DFT results

InGaZnO$_{4}$ in the amorphous phase, In atom (bonded to 5 O; 3.88 Å from the defect) at an O vacancy (charge 0; the missing O was bonded to 2 In and 1 Zn; nearest metals In at 1.7 Å, In at 2.0 Å, Zn at 2.6 Å, Ga at 3.4 Å and Ga at 3.7 Å) by r2SCAN (remark: such values missed their lab check, which had only other elements; a learned potential made the glass; the sign means little, as η is near 1) => ¹¹⁵In quadrupole coupling C_Q (eQV_zz/h) -188 MHz, quadrupolar asymmetry parameter η$_{Q}$ 0.96